First-principles data

Crystal; Symmetry; Case; Functional; Remark; Result
InGaZnO4 with an amorphous structure; -; "O atom (of a hydroxyl; neighbours Zn at 1.98 Å (which has 5 O), Zn at 2.14 Å (5 O), In at 2.36 Å (6 O); H at 0.967 Å; 0.97 Å from the defect) at interstitial H (charge -1; as a hydroxyl; nearest metals Zn at 2.5 Å, Zn at 2.5 Å, Ga at 2.7 Å, In at 2.9 Å and Ga at 3.0 Å)"; HSE06 ΔSCF on r2SCAN geometries; "a learned potential made the glass; it may ionize in a larger cell; metals trap two of the electrons, and in HSE06 such forms are almost never as stable as charge +1; without the cell's charged background, about 0.2 eV higher per unit of positive charge"; O 1s core-level shift (CLS) from the mean O binding energy in the pristine film 1.05 eV
SiO2(101) (α-cristobalite, single SiOH: 4.9 nm⁻²); -; "O atom (in a molecule with no bond to the surface; bonded to C and Si; accepting an H bond from O; one of 3 alike) of intact adsorbed SiPh(OMe)3, adsorption density 0.61 nm⁻²"; r2SCAN ΔSCF on r2SCAN+rVV10 geometries; not checked against measurements; "core-level O 1s binding-energy shift (relative to O bonded to C and Si in gaseous SiPh(OMe)3) 0.76 eV; initial-state part of the O 1s shift (relative to O bonded to C and Si in gaseous SiPh(OMe)3) 1.57 eV; final-state (screening) part of the O 1s shift (relative to O bonded to C and Si in gaseous SiPh(OMe)3) -0.81 eV"
amorphous ZrO2 between TiN(001) electrodes with 5.2 more O per nm²; -; "O atom (bonded to 1 Ti at 1.87 Å and 2 Zr at 2.14 to 2.25 Å; 2.0 Å into the amorphous ZrO2 from the electrode's outer plane) in a stack"; r2SCAN ΔSCF; "atoms' shifts narrowly missed their lab check; one small model of the interface; the shift's zero is unsure by a few tenths of an eV"; ΔBE(O 1s) vs. the mean in amorphous ZrO2 at 3–5.5 Å from the metal 0.10 eV
amorphous phase of In-Ga-Zn-O with 2:1:3 cation stoichiometry; -; "O atom (neighbours Ga at 1.93 Å (which has 4 O), Zn at 2.02 Å (3 O), Zn at 2.13 Å (4 O), In at 2.14 Å (5 O); 2.79 Å from the defect) at an O vacancy holding one H (charge +1; as H on metal; the missing O was bonded to 1 In, 1 Ga and 2 Zn; nearest metals Ga at 1.8 Å, Zn at 2.0 Å, Zn at 2.4 Å, In at 2.6 Å and Zn at 3.5 Å)"; LAK ΔSCF on r2SCAN geometries; "not checked against measurements; a learned potential made the glass; without the cell's charged background, about 0.2 eV higher per unit of positive charge"; O 1s core-level shift (CLS) from the mean O binding energy in the pristine film 0.75 eV
In2O3 with an amorphous structure; -; "O atom (of a hydroxyl; neighbours In at 2.23 Å (which has 6 O), In at 2.28 Å (6 O), In at 2.29 Å (6 O); H at 0.986 Å; 0.99 Å from the defect) at interstitial H (charge +1; as a hydroxyl; nearest metals In at 2.9 Å, In at 2.9 Å, In at 2.9 Å, In at 3.1 Å and In at 3.1 Å)"; LAK ΔSCF on r2SCAN geometries; "a learned potential made the glass; without the cell's charged background, about 0.2 eV higher per unit of positive charge"; O 1s core-level shift (CLS) from the mean O binding energy in the pristine film 2.04 eV
amorphous phase of In-Ga-Zn-O with 4:1:1 cation stoichiometry; -; "O atom (neighbours In at 2.10 Å (which has 5 O), In at 2.20 Å (6 O), In at 2.24 Å (6 O), In at 2.25 Å (6 O); 2.66 Å from the defect) at interstitial H (charge -1; as H on metal; nearest metals Zn at 1.7 Å, In at 2.3 Å, In at 2.4 Å, In at 2.5 Å and In at 3.0 Å)"; HSE06 ΔSCF on r2SCAN geometries; "not checked against measurements; a learned potential made the glass; usually not the lowest form at this charge; includes a lasting rearrangement of the glass; without the cell's charged background, about 0.2 eV higher per unit of positive charge"; O 1s core-level shift (CLS) from the mean O binding energy in the pristine film 0.19 eV
monoclinic HfO2; P21/c; interstitial Cu, charge +1, atom: O with 1 Cu at 1.91 Å and 3 Hf at 2.11 to 2.20 Å, 1.9 Å from the defect; HSE06 ΔSCF on r2SCAN geometries; such values missed their lab check; "O 1s binding energy shift with respect to the corresponding site in the pristine bulk 0.80 eV; O 1s core-level binding energy shift relative to the average over O sites in the perfect crystal 0.54 eV"
monoclinic HfO2(010) between TiN(001) electrodes with 7.5 more O per nm²; -; "O atom (bonded to 1 Al at 1.87 Å and 3 Hf at 2.18 to 2.21 Å; bonded to the added Al; 4.4 Å into the monoclinic HfO2(010) from the electrode's outer plane) at Al on Hf's site (3.4 Å into the monoclinic HfO2(010) from the electrode's outer plane) in a stack"; r2SCAN ΔSCF; "atoms' shifts narrowly missed their lab check; one small model of the interface"; EB(O 1s, with defect) − EB(O 1s, same atom without defect) 0.57 eV
SiO2-covered Si(001); -; "O atom (bonded to 2 Si at 1.61 to 1.62 Å with an angle of 145°; 5.3 Å into the amorphous SiO2 from the interface) in a stack"; PBEsol ΔSCF on HSE06 geometries; "atoms' shifts narrowly missed their lab check; one small model of the interface"; "O 1s XPS peak shift towards higher binding energy from the average position inside the amorphous SiO2 0.05 eV; initial-state ΔBE(O 1s) vs. mean line in the a-SiO2 interior 0.06 eV; O 1s binding-energy shift due to final-state effects (reference: average line inside the amorphous SiO2 film) -0.01 eV"